Within MACE-MPA-0 (machine-learned potential), PtAgCu₂ intermetallic in P2/m is found to have a bulk modulus K of 143 GPa.

GeO₆PbSe in P312 (constrained to the PbGeTeO₆ lattice) was studied in r2SCAN meta-GGA, where its bulk modulus K equals 90 GPa.

Within DFT (PBEsol), the beryllium magnesium telluride BeMg₄Te₅ in I4̄ is found to have a bulk modulus K of 40 GPa.

Ag2CuPO4 in P1 was studied in SevenNet-l3i5 (machine-learned potential), where its bulk modulus K equals 64 GPa.